First-principles data

HfPd$_2$Ag (P4/mmm, #123) | N12 | D(E) averaged from about 0.2 eV below to about 0.2 eV above E$_F$: 0.337 states/eV per atom | avg. Fermi velocity v$_F$: 6.433 10⁵ m/s
In$_4$Se$_3$S (R3m, #160), neutral indium vacancy (V$_{\mathrm{In}}$) (site 4 of 4), 32-atom host supercell | r2SCAN+D3(BJ) | mean outward displacement of first-shell atoms from the defect site: -0.339 angstrom | largest host-atom relaxation distance: 1.603 angstrom
Y2IrSi (Amm2), (010) surface, 4.1 Å film | HSE | calculated energy gap: 0.00 eV
Ba$_6$PtNi(10-10) surface (P-31c, #163), 13.2 Å slab | GGA-PBEsol | D(E) averaged from about 0.2 eV below to about 0.2 eV above E$_F$: 0.858 states/eV per atom
Mg2HgSe3 (Cc), Cd substituting for Hg, 1 in 6 | optB86b-vdW (remark: doubtful: it includes the strain energy of another functional's geometry) | substitution energy E$_{sub}$: -0.90 eV
HfZrSnSe$_6$, platinum substituting for zirconium (Pt$_{\mathrm{Zr}}$) in a sheet, sublattice concentration 1/4 | GGA-PBEsol | substitution energy E$_{sub}$: 2.82 eV
WMo5N3 (P3m1), neutral Mo-on-W antisite, 36-atom cell | BEEF-vdW | D(E) averaged from about 0.4 eV below to about 0.4 eV above E$_F$: 0.597 states/eV per atom
Ti2Ta4Nb (P-1), (010) surface, 12.2 Å film | GGA-PBEsol | WF: 4.12 eV
Ta3Nb3W2C4 (P3m1) | SCAN+rVV10 | D(E) averaged from about 0.4 eV below to about 0.4 eV above E$_F$: 0.352 states/eV per atom
ilmenite-type NaMnCl$_3$(10-11) surface, 10.8 Å slab | HSE03 (remark: doubtful: the result may have an error that comes from the set-up or the analysis) | maximum local spin moment: 4.606 μ_B
V$_6$MnCo (P4/mmm, #123), neutral hydrogen at an interstitial site (H$_{\mathrm{i}}$), relative to the pure elements, supercell of 32 atoms | PET-OMat-S (machine-learned potential) | formation energy E$_f$: 0.10 eV
HfZr$_2$SnS$_8$ (P3m1, #156), chlorine substituting for sulfur (Cl$_{\mathrm{S}}$) (site 1 of 8), sublattice concentration 1/24 | mTASK | calculated largest energy gap near the Fermi level: 1.597 eV | calculated highest occupied to lowest unoccupied eigenvalue gap: 0.000 eV
α-Rb$_2$Te(0 1 0) surface, 5.5 Å slab | r2SCAN+D3(BJ)-ATM | IP: 2.86 eV [observed: Rb2Te (phase not stated): ionisation energy = 3.7 eV (photoemission threshold)]
Sc$_8$Te (P-62m, #189) | LDA | D(E) averaged from about 0.2 eV below to about 0.2 eV above E$_F$: 1.229 states/eV per atom
Cs2CaMnF6 (Fm-3m), O substituting for F, 1 in 18 | GGA-PBEsol | substitution energy E$_{sub}$: 1.83 eV
TiPt$_4$Pd$_3$Si$_8$ (Pm, #6), neutral silicon vacancy (V$_{\mathrm{Si}}$) (site 2 of 8), relative to the pure elements, supercell of 32 atoms | PET-OMat-S (machine-learned potential) | formation energy E$_f$: 1.02 eV